When the aqueous oxidation of the Si-As bond of Si(OH)3-AsH2 (a cluster model of arsenic-doped silicon) by H2O2 (3 further explicit waters, etchant at 1 mol/L, multistep oxidation) is calculated with LC-ωPBE-D3(BJ)/SMD//B3LYP-D4 (remark: this method missed its lab check), the free energy of the pre-reaction complex with respect to the isolated reactants at 25 °C is 17.7 kJ/mol, the relative free energy ΔG of the adduct IM1 at 25 °C (separated reactants taken as zero) is 74.7 kJ/mol, the ΔG of the second intermediate vs. separated reactants (adduct, 25 °C) is 60.1 kJ/mol, the Gibbs energy of the third transition state relative to the separated reactants (As-O forms, Si-As breaks, O-O breaks and H transfer, 25 °C) is 110.3 kJ/mol and the G(product complex) − G(separated reactants) at 25 °C is -377.0 kJ/mol.
When the oxygen vacancy near the interface of a HfO2/SiO2 bilayer on (001)-oriented Si0.75Ge0.25 strained to the lattice parameter of Si (2.2 Å into the amorphous SiO2 from interface 1, the upper (001) face of Si0.75Ge0.25 against SiO2, at a site bonded to 2 Si, Fermi level at the VBM of Si0.75Ge0.25, against O2 molecules) is calculated with HSE06 hybrid DFT (remark: one site in one model; not converged with the cell's size; not checked against measurements), the ΔH_f (q = +2) is 7.80 eV and the ΔH_f (q = +1) is 6.60 eV.
We ran r²SCAN+rVV10 on single rhenium adatom on suspended monolayer HfS2 (1T polytype) without defects (landing site, 48 atoms in the sheet supercell) and found that its highest occupied level relative to vacuum on the atom side is -5.41 eV and its lowest unoccupied level relative to vacuum on the atom side is -5.10 eV.
We ran rev-vdW-DF2 on Al(C2H5)3* → Al(C2H5)2* + C2H5* on Al/Sc-terminated Al3Sc(111) with 10.3 Sc/nm² preadsorbed (lateral cell area: 1.16 nm²) (remark: the saddle has no imaginary mode on a rigid slab; the surface itself rearranges; the program warned about an electronic state) and found that its aluminum-carbon distance in the activated complex (bond being broken) is 3.51 angstrom and its change in forward activation energy on including zero-point energy is -0.04 eV.
When an isolated 2.98 nm thick (100) slab of Ta (elemental tantalum) in #229 (18 atomic layers thick, [001] transport direction, T = 300 K) is calculated with PBEsol on rescaled r²SCAN geometries (remark: not checked against measurements), the ballistic Landauer conductance per unit width at μ − E_F = -0.2 eV is 63.8 G₀/nm, the ballistic Landauer conductance per unit width at μ − E_F = -0.1 eV is 58.8 G₀/nm, the ballistic Landauer conductance per unit width at μ − E_F = +0.1 eV is 48.7 G₀/nm and the ballistic Landauer conductance per unit width at μ − E_F = +0.2 eV is 45.5 G₀/nm.
We ran r2SCAN meta-GGA on Ti on Si's site next to a vacancy of C in 4H-SiC in P63mc (on the hexagonal site of C and the quasi-cubic site of Si, net spin 0 μB at charge +2 and 1 μB at charge +1) (remark: such energies were too low in their lab check) and found that its vertical optical emission energy, conduction band to defect, charge +2 before capture is 1.71 eV, its E_opt (vertical), electron photoionization to the conduction band from charge +1 is 2.52 eV, its classical (Franck-Condon) emission energy for radiative hole capture at charge +1 is 0.09 eV and its E_abs for hole photoemission to the valence band from q = +2 (vertical) is 0.90 eV.
When the gas-phase reaction Cr(C2H4)(CO)5 → Cr(C2H4)(CO)4 + CO is calculated with ωB97M(2)//PBE0-D3(BJ) (remark: this method missed its lab check), the bond dissociation energy at 298 K (as an enthalpy) is 155.0 kJ/mol.
When the etch step (*O)3Si(OH) + HCl(g) → (*O)3SiCl + H2O(g) (HCl replacing OH) on α-quartz SiO2(10-10) with 7.6 vicinal silanols per nm² (1.31 nm² slab model) is calculated with RPBE//r²SCAN+rVV10 (remark: r2SCAN+rVV10 missed its lab check on barriers), the energy barrier from the adsorbed reactants to the transition state is 1.79 eV, the transition state energy E_TS referenced to the free reactants is 1.75 eV and the backward activation energy E_a,b (adsorbed products as reference) is 1.28 eV.
We ran transition-state theory on optB88-vdW//r²SCAN+rVV10 on the reaction O-H* + HfCl4 → O-HfCl3* + HCl at a full inhibitor layer of benzenethiol (bound by PhSH + OH* → C6H5S* + H2O; 4.2 per nm²), less one molecule per cell, on amorphous HfO2 surface with an OH density of 6.7 nm⁻² (1.19 nm² supercell, gas pressure 10 Pa) (remark: not checked against measurements; a higher saddle may lie on the way; no saddle was found; one patch of a glass that a learned potential made; the products lie above the transition state; with estimated vibrations) and found that its log10 of the net rate per site in s⁻¹ at 150 °C, ignoring competing reactions is -2.5, its log10 of the net rate per site in s⁻¹ at 250 °C, ignoring competing reactions is -1.6 and its log10 of the net rate per site in s⁻¹ at 350 °C, ignoring competing reactions is -1.0.
We ran r2SCAN meta-GGA on an In atom (bonded to 5 O and 1 H; to 6 O without the defect; 2.16 Å from the defect) at an O vacancy holding one H (charge +1; as H on metal; the missing O was bonded to 2 In and 2 Zn; nearest metals Zn at 1.9 Å, In at 2.1 Å, In at 2.3 Å, Zn at 2.9 Å and Zn at 3.5 Å) in a-In-Zn-O (cation ratio In:Zn = 1:2) (remark: such values missed their lab check, which had only other elements; a learned potential made the glass) and found that its quadrupole coupling constant C_Q of ¹¹⁵In is 101 MHz and its asymmetry η_Q of the quadrupole coupling tensor is 0.47.
We ran r²SCAN-D4//ωB97X-D3(BJ) on gaseous RhCp(C2H4)2 (name: (cyclopentadienyl)bis(ethylene)rhodium) (remark: not checked against measurements; the ion is at best metastable) and found that its electron affinity (adiabatic) is 0.00 eV and its vertical detachment energy (VDE) of the anion is 0.52 eV.
When boron at a substitutional site (BC) in diamond (carbon) (zero net charge, N↑ − N↓ = 1) is calculated with DFT (PBEsol) (remark: its small supercell probably lowers the symmetry; rough, as its electronic state depends on the k-points), the d(B–C) for the 2 closest C atoms is 1.57 angstrom, the d(B–C) for the 3rd nearest C atom is 1.60 angstrom and the interatomic distance r(B–C) to the 4th closest C atom is 1.60 angstrom.
When the ligand transfer O* + SOCl2 → O-SOCl* + Cl*, which hands Cl to a top Mo atom (originally bonded to 6 O) on clean α-MoO3(010) surface (A = 1.29 nm² per surface cell) is calculated with transition-state theory on r²SCAN+rVV10 (remark: not checked against measurements; a lower path may exist; the slab may be too thin), the common logarithm of the reaction frequency per free site in s⁻¹ at 150 °C, gas supplied at 1 Torr is -18.7, the common logarithm of the reaction frequency per free site in s⁻¹ at 250 °C, gas supplied at 1 Torr is -15.1, the common logarithm of the reaction frequency per free site in s⁻¹ at 350 °C, gas supplied at 1 Torr is -12.6, the log10 k (k in s⁻¹) at 150 °C, starting from the adsorbed state is -10.2, the log10 k (k in s⁻¹) at 250 °C, starting from the adsorbed state is -6.1 and the log10 k (k in s⁻¹) at 350 °C, starting from the adsorbed state is -3.3.
We ran HSE06 hybrid DFT on rhenium at a substitutional site (ReSi) in diamond cubic elemental silicon (charge +1, spin 1, about Td symmetry, nucleus: Re with 4 Si at 2.41 Å, part of the defect and with the most spin) (remark: transition-metal guests' couplings missed their lab check; a mean over unlike nuclei or directions; the orbital term is left out, and may be large) and found that its smallest-magnitude principal value of the ¹⁸⁷Re hyperfine tensor is 23.4 MHz, its ¹⁸⁷Re HFC tensor eigenvalue with the second-largest absolute value is 23.4 MHz, its ¹⁸⁷Re HFC tensor eigenvalue with the largest absolute value is 23.4 MHz and its core-polarization part of the isotropic ¹⁸⁷Re hyperfine coupling is -1335 MHz.
When the reaction NH3* + F* → NH2* + HF* on Al-terminated Al3Ti(110) is calculated with r²SCAN+rVV10//rev-vdW-DF2 (remark: not checked against measurements), the reaction energy at infinite separation of the adsorbed species is 1.09 eV.
We ran DFT (PBEsol) on the band of the O-H stretch of hydrogen-bonded OH bonded to two Al (one mode per cell) at the reacting site before the step O-MoF5* + H2O → O-MoF4(OH)* + HF (earlier: MoF6 binds at O-H and loses F as HF) on hydroxylated α-Al2O3(0001), with 15.3 bridging OH per nm² (1.4 nm² cell) (remark: such values missed their lab check in r2SCAN+rVV10) and found that its ν̃_harm is 3687 cm⁻¹.
We ran r2SCAN meta-GGA on interstitial H in amorphous Ga-Zn oxide (Ga:Zn = 1:1) (charge +1, as a hydroxyl whose O is bonded to Zn at 1.96 Å, Zn at 2.04 Å, Zn at 2.12 Å, with the next O 1.9 Å from H) (remark: a learned potential made the glass; this method's wavenumbers just missed their lab check) and found that its harmonic O–H stretch wavenumber is 3469 cm⁻¹, its r(O–H) is 0.979 angstrom and its net atomic charge of H from Bader analysis is 0.60 e.
When the reaction NH3* → NH2* + H* on Mo(110) precovered with 8.9 Cl per nm² (1.12 nm² cell) is calculated with r²SCAN+rVV10//rev-vdW-DF2 (remark: the same calculation in rev-vdW-DF2 missed its lab check on clean surfaces' barriers; the barrier may be too high, as the path starts above the reactants' lowest state), the transition-state level on the energy profile, with the gas-phase reactant as zero is 0.78 eV and the coverage-induced shift of the transition-state energy from its clean-surface value, both relative to the gas phase is 1.22 eV.
When the gas-phase reaction Al(iPr-amd)(C2H5)2 → Al(CH3CH(CH3)NC(CH2)NCH(CH3)CH3)(C2H5) + C2H6 (iPr-amd: N,N'-diisopropylacetamidinate) is calculated with rev-vdW-DF2//PBE0-D3(BJ) (remark: the same calculation in ωB97M-V missed its lab check on main-group barriers), the activation enthalpy ΔH‡ at 298 K, one step is 226.2 kJ/mol.
We ran RPBE on 2-atom silver cluster on the (111) surface of copper (lowest-energy structure found, unreacted with the surface) (remark: the same calculation in r2SCAN+rVV10 missed its lab check) and found that its island binding energy per atom with respect to well-separated adatoms (> 0 if bound) is 0.01 eV, its binding energy of one atom to the rest of the adsorbed cluster, relative to an isolated adatom (positive if bound) is 0.01 eV, its E/atom above the bulk metal is 0.16 eV and its cohesive energy per atom of the adsorbed cluster, including its bonding to the surface, vs. free atoms (positive = bound) is 1.85 eV.
When the reaction [C2H2N3]* + Ru(EtCp)2 → EtCp* + [C2H2N3]Ru(EtCp)* (Ru(EtCp)2 = bis(ethylcyclopentadienyl)ruthenium) at a full inhibitor layer of 1,2,4-triazole (bound by triazole → C2H2N3* + ½ H2; 5.6 per nm²) on clean TiN(100) (slab cell with a surface area of 1.78 nm²) is calculated with r²SCAN+rVV10 (remark: not checked against measurements; from a constrained structure, not a true saddle), the ΔE_TS (vs. separated reactants) is 8.09 eV and the E_a from the adsorbed state is 9.09 eV.
We ran r²SCAN+rVV10 on monoclinic (P21/c) ZrO2 with Ti on 3.12% of the cation sites (stress-free, one quasi-random Zr31TiO64 cell) and found that its average QTAIM atomic charge of Ti is 2.35 e, its average QTAIM atomic charge of Zr is 2.68 e and its average QTAIM atomic charge of O is -1.34 e.
When the reaction NH2(g) + H* → NH3(g) (abstraction by a radical) at a surface N adatom on AlN(0001)-2×2, N adatom structure, H-covered (lateral cell area of 1.00 nm²) is calculated with HSE06-D3(BJ)//r²SCAN+rVV10 (remark: not checked against measurements; the surface has already gained unpaired spins), the E_ads of the unreacted molecule (negative = bound) is -1.93 eV.
When the gas-phase reaction BMe2(OiPr) → BMe2 + OiPr is calculated with PBE0-D3(BJ) (remark: not checked against measurements), the bond dissociation energy at 298 K (as an enthalpy) is 551.3 kJ/mol and the reaction entropy ΔS_r (298 K, 1 bar) is 189 J/(mol K).